V_O defect in amorphous InGaZnO4 with a low density of 4.75 g/cm³, mean value over samples by r²SCAN + transition-state theory (remark: a learned potential made the glass; not checked against measurements) -> common logarithm of the defect's effective diffusion coefficient in cm² s⁻¹, 100 °C, EF = EC, trapping at charge 0 included -22.3, common logarithm of the defect's effective diffusion coefficient in cm² s⁻¹, 200 °C, EF = EC, trapping at charge 0 included -17.9, common logarithm of the defect's effective diffusion coefficient in cm² s⁻¹, 300 °C, EF = EC, trapping at charge 0 included -15.0, common logarithm of the defect's effective diffusion coefficient in cm² s⁻¹, 400 °C, EF = EC, trapping at charge 0 included -13.0
O-site vacancy in amorphous quaternary In–Ga–Zn–O, In:Ga:Zn = 1:3:6, simulation cell of 154 atoms, sample ID 6 by DD-PBE0 + transition-state theory with r²SCAN prefactors (remark: a learned potential made the glass; not checked against measurements; corrected for the glass's own relaxation) -> log10 D (cm²/s) at 100 °C, q = +2 -21.0, log10 D (cm²/s) at 200 °C, q = +2 -17.3, log10 D (cm²/s) at 300 °C, q = +2 -14.9, log10 D (cm²/s) at 400 °C, q = +2 -13.2
V_O in a-Ga-Zn-O (Ga:Zn = 1:1), simulation cell of 162 atoms, sample ID 5 by r²SCAN + transition-state theory (remark: a learned potential made the glass; not checked against measurements; a lower path may be missing) -> log10 D (cm²/s) at 100 °C, q = +2 -22.5, log10 D (cm²/s) at 200 °C, q = +2 -18.1, log10 D (cm²/s) at 300 °C, q = +2 -15.2, log10 D (cm²/s) at 400 °C, q = +2 -13.2
hydrogen interstitial (H_i) in a-In-Ga-Zn-O with In:Ga:Zn = 2:1:2, simulation cell of 161 atoms, sample ID 3 by HSE06 + transition-state theory with r²SCAN prefactors (remark: a learned potential made the glass; the activation energy is too high, to judge by measurements) -> log10 D (cm²/s) at 100 °C, q = +1 -15.8, log10 D (cm²/s) at 200 °C, q = +1 -13.0, log10 D (cm²/s) at 300 °C, q = +1 -11.2, log10 D (cm²/s) at 400 °C, q = +1 -9.9
hydrogen interstitial (H_i) in a-In-Ga-Zn-O with In:Ga:Zn = 1:4:1, mean value over samples by HSE06 (relaxed in HSE06) + transition-state theory with r²SCAN prefactors (remark: a learned potential made the glass; the activation energy is too high, to judge by measurements) -> log10 D (cm²/s) at 100 °C, q = +1 -20.1, log10 D (cm²/s) at 200 °C, q = +1 -16.1, log10 D (cm²/s) at 300 °C, q = +1 -13.6, log10 D (cm²/s) at 400 °C, q = +1 -11.8
hydrogen interstitial (H_i) in a-In-Ga-Zn-O with In:Ga:Zn = 3:1:1, simulation cell of 168 atoms, sample ID 8 by HSE06 + transition-state theory with r²SCAN prefactors (remark: a learned potential made the glass; the activation energy is too high, to judge by measurements) -> log10 D (cm²/s) at 100 °C, q = +1 -20.4, log10 D (cm²/s) at 200 °C, q = +1 -16.2, log10 D (cm²/s) at 300 °C, q = +1 -13.4, log10 D (cm²/s) at 400 °C, q = +1 -11.5
an O vacancy in amorphous Ga-Zn oxide (Ga:Zn = 5:1), 174-atom sample no. 4 by HSE06 + transition-state theory with r²SCAN prefactors (remark: a learned potential made the glass; not checked against measurements) -> log10 D (cm²/s) at 100 °C, q = +2 -20.8, log10 D (cm²/s) at 200 °C, q = +2 -16.7, log10 D (cm²/s) at 300 °C, q = +2 -14.1, log10 D (cm²/s) at 400 °C, q = +2 -12.3
interstitial H in amorphous In-Zn oxide (In:Zn = 1:2), 156-atom sample no. 5 by HISS + transition-state theory with r²SCAN prefactors (remark: a learned potential made the glass; the activation energy is too high, to judge by measurements) -> log10 D (cm²/s) at 100 °C, q = +1 -19.6, log10 D (cm²/s) at 200 °C, q = +1 -15.6, log10 D (cm²/s) at 300 °C, q = +1 -13.0, log10 D (cm²/s) at 400 °C, q = +1 -11.1
an O vacancy in amorphous In-Ga-Zn oxide (In:Ga:Zn = 1:1:4), 156-atom sample no. 3 by HSE06 (relaxed in HSE06) + transition-state theory with r²SCAN prefactors (remark: a learned potential made the glass; not checked against measurements; the highest saddle's energy is only estimated) -> common logarithm of the defect's effective diffusion coefficient in cm² s⁻¹, 100 °C, EF = EC, trapping at charge 0 included -21.3, common logarithm of the defect's effective diffusion coefficient in cm² s⁻¹, 200 °C, EF = EC, trapping at charge 0 included -16.9, common logarithm of the defect's effective diffusion coefficient in cm² s⁻¹, 300 °C, EF = EC, trapping at charge 0 included -14.1, common logarithm of the defect's effective diffusion coefficient in cm² s⁻¹, 400 °C, EF = EC, trapping at charge 0 included -12.2
oxygen vacancy (V_O) in a-Ga2O3, simulation cell of 180 atoms, sample ID 2 by r²SCAN + transition-state theory (remark: a learned potential made the glass; not checked against measurements) -> common logarithm of the defect's effective diffusion coefficient in cm² s⁻¹, 100 °C, EF = EC, trapping at charge 0 included -26.6, common logarithm of the defect's effective diffusion coefficient in cm² s⁻¹, 200 °C, EF = EC, trapping at charge 0 included -21.2, common logarithm of the defect's effective diffusion coefficient in cm² s⁻¹, 300 °C, EF = EC, trapping at charge 0 included -17.8, common logarithm of the defect's effective diffusion coefficient in cm² s⁻¹, 400 °C, EF = EC, trapping at charge 0 included -15.5
O-site vacancy in amorphous quaternary In–Ga–Zn–O, In:Ga:Zn = 5:1:3, simulation cell of 168 atoms, sample ID 6 by HSE06 + transition-state theory with r²SCAN prefactors (remark: a learned potential made the glass; not checked against measurements) -> log10 D (cm²/s) at 100 °C, q = +2 -17.4, log10 D (cm²/s) at 200 °C, q = +2 -13.7, log10 D (cm²/s) at 300 °C, q = +2 -11.3, log10 D (cm²/s) at 400 °C, q = +2 -9.6
hydrogen interstitial (H_i) in amorphous Ga-Zn oxide with Ga:Zn = 1:2, simulation cell of 156 atoms, sample ID 3 by HSE06 (relaxed in HSE06) + transition-state theory with r²SCAN prefactors (remark: a learned potential made the glass; the activation energy is too high, to judge by measurements) -> log10 D (cm²/s) at 100 °C, q = +1 -18.8, log10 D (cm²/s) at 200 °C, q = +1 -14.8, log10 D (cm²/s) at 300 °C, q = +1 -12.3, log10 D (cm²/s) at 400 °C, q = +1 -10.6
V_O in a-In-Ga-O (In:Ga = 1:1), simulation cell of 180 atoms, sample ID 7 by HISS + transition-state theory with r²SCAN prefactors (remark: a learned potential made the glass; not checked against measurements; corrected for the glass's own relaxation) -> common logarithm of the defect's effective diffusion coefficient in cm² s⁻¹, 100 °C, EF = EC, trapping at charge 0 included -24.7, common logarithm of the defect's effective diffusion coefficient in cm² s⁻¹, 200 °C, EF = EC, trapping at charge 0 included -19.9, common logarithm of the defect's effective diffusion coefficient in cm² s⁻¹, 300 °C, EF = EC, trapping at charge 0 included -16.8, common logarithm of the defect's effective diffusion coefficient in cm² s⁻¹, 400 °C, EF = EC, trapping at charge 0 included -14.6
O-site vacancy in amorphous quaternary In–Ga–Zn–O, In:Ga:Zn = 3:2:1, simulation cell of 174 atoms, sample ID 1 by HSE06 + transition-state theory with r²SCAN prefactors (remark: a learned potential made the glass; not checked against measurements) -> log10 D (cm²/s) at 100 °C, q = +2 -20.5, log10 D (cm²/s) at 200 °C, q = +2 -16.2, log10 D (cm²/s) at 300 °C, q = +2 -13.4, log10 D (cm²/s) at 400 °C, q = +2 -11.5
V_O in a-In-Zn-O (In:Zn = 1:3), mean value over samples by HSE06 + transition-state theory with r²SCAN prefactors (remark: a learned potential made the glass; not checked against measurements) -> log10 D (cm²/s) at 100 °C, q = +2 -18.5, log10 D (cm²/s) at 200 °C, q = +2 -14.8, log10 D (cm²/s) at 300 °C, q = +2 -12.4, log10 D (cm²/s) at 400 °C, q = +2 -10.8
hydrogen interstitial (H_i) in amorphous Ga-Zn oxide with Ga:Zn = 2:1, simulation cell of 168 atoms, sample ID 1 by HSE06 + transition-state theory with r²SCAN prefactors (remark: a learned potential made the glass; the activation energy is too high, to judge by measurements) -> common logarithm of the defect's effective diffusion coefficient in cm² s⁻¹, 100 °C, EF = EC, trapping at charge -1 included -16.6, common logarithm of the defect's effective diffusion coefficient in cm² s⁻¹, 200 °C, EF = EC, trapping at charge -1 included -13.3, common logarithm of the defect's effective diffusion coefficient in cm² s⁻¹, 300 °C, EF = EC, trapping at charge -1 included -11.2, common logarithm of the defect's effective diffusion coefficient in cm² s⁻¹, 400 °C, EF = EC, trapping at charge -1 included -9.7